DFT (r2SCAN) run on SrTi2Ta4N10 (space group Cm) finished: computed band gap Eg = 1.60 eV
r2SCAN+rVV10 run on Bi3SbS6 (space group P21/m) finished: mean atomic volume = 24.9 Å^3/atom